Task: estimate the r2SCAN result for the Heusler Ag₂InLi (110) surface (film thickness 4.7 Å).
Answer: density of states within about 0.2 eV of the Fermi level 0.586 states/eV per atom

Q: What does PBEsol give for a Si dopant on a Ga site (Si_Ga) (next to 1 N) in Ga₂NP (P3m1, no. 156) (x_Si = 12.5%)?
A: The density of states within about 0.4 eV of the Fermi level is 0.134 states/eV per atom.